We ran r²SCAN-D4//ωB97X-D3(BJ) on the pre-reactive complex of the abstraction MoO2I2 + SiCl3 → MoO2I + SiCl3I in the gas phase (spin-1/2 state) (remark: not checked against measurements) and found that its enthalpy at 298 K relative to the separated reactants is -15.5 kJ/mol.
When the exit-channel complex of the gas-phase TaI5 + Si2H6 → Ta(SiH3)I4 + SiH3I silylation (singlet state) is calculated with PW6B95-D3(BJ)//ωB97X-D3(BJ) (remark: not checked against measurements), the enthalpy at 298 K relative to the separated reactants is 3.1 kJ/mol.
We ran PW6B95-D3(BJ)//ωB97X-D3(BJ) on the reactant adduct in the vapor-phase ligand-exchange step SiH(CH3)3 + Al(CH3)3 → Si(CH3)4 + AlH(CH3)2 (singlet state) (remark: not checked against measurements) and found that its enthalpy at 298 K relative to the separated reactants is -33.3 kJ/mol.
We ran PW6B95-D3(BJ)//ωB97X-D3(BJ) on the exit-channel complex of the gas-phase WO2Cl2 + AlH3 → WH(O)2Cl + AlH2Cl ligand exchange (singlet state) (remark: not checked against measurements) and found that its enthalpy at 298 K relative to the separated reactants is -155.6 kJ/mol.